| compound | space group | functional | result | lab value |
|---|---|---|---|---|
| C14 Al2Zr | - | DFT (r2SCAN) | D_calc 4.57 g/cm^3; cohesive energy (E_coh) 4.90 eV per atom; DOS at the Fermi level 0.302 per eV per atom | density 4.561 g/cm³ (X-ray density) |
| Fe2Mo3O12 | Pbcn | r2SCAN+U | D_calc 3.49 g/cm^3; energy above the convex hull of competing phases -12 meV per atom | - |
| Cu2NiCa3 | #62 | DFT (r2SCAN) | D_calc 3.62 g/cm^3; energy above the convex hull of competing phases 24 meV per atom; cohesive energy (E_coh) 3.20 eV per atom; DOS at the Fermi level 0.54 per eV per atom | - |
| α-SnS | - | optB86b-vdW | D_calc 5.13 g/cm^3; energy above the convex hull of competing phases -121 meV per atom | density 5.08 g/cm³ (288 to 298 K) |